formula; space group; case; method; isotropic component of the boron-11 hyperfine interaction [MHz]; ¹¹B anisotropic hyperfine constant b (A∥ = a + 2b) [MHz]; Voronoi spin population of the atom [electrons]
BN; F-43m; Mg on B's site, charge 0, spin 1/2, about C3v symmetry, nucleus: B with 4 N at 1.50 to 1.59 Å, 3.23 Å from the atom with the most spin, mean of 6 alike; DD-PBE0 on HSE06 geometries; -1.82; 0.37; -0.001